First-principles data

formula; space group; system; functional; N(E) within ~0.2 eV of EF [states/eV per atom]
TaV3Si2C2; P3m1; on the lattice of TaV3Ga2C2; HISS; 0.305
PdAuAgIn; P4_2/mmc; -; r²SCAN+SOC; 0.345